First-principles data

When monoclinic ordered Ge$_{0.5}$Si$_{0.5}$O$_2$ (space group P2$_1$) is calculated with LDA (remark: doubtful), the hole mass (harmonic mean over directions) is 3.491 m_e.